Crystal; Case; Functional; Ionisation energy [eV]
CdClI; sheet; r²SCAN; 6.77